[HSE06] Hf6MnAs2 (P-62m, #189), P_As, 1 in 6: density of states within about 0.4 eV of the Fermi energy = 0.437 states/eV per atom, electron spin polarization in an energy window around EF = 17.61 %, total spin magnetic moment of the cell = 10.49 Bohr magnetons, largest on-site spin moment = 3.527 Bohr magnetons
[r2SCAN] wurtzite-stannite copper zinc silicon selenide, Bi_Si, 1 in 4: calculated maximum bandgap in the neighbourhood of the Fermi energy = 0.950 eV, calculated ε(lowest unoccupied) − ε(highest occupied) = 0.000 eV; vs lab value: undoped Cu2ZnSiSe4 (orthorhombic, wurtzite-derived, Pmn21): band gap 2.2 eV
[PBEsol] Y2RuIr3Si4 (C222): density of states within about 0.4 eV of the Fermi energy = 0.492 states/eV per atom
[PBEsol] Hg2SiTe4 (101) surface (I-42m, #121), 5.6 Å film: surface energy γ = 0.16 J/m²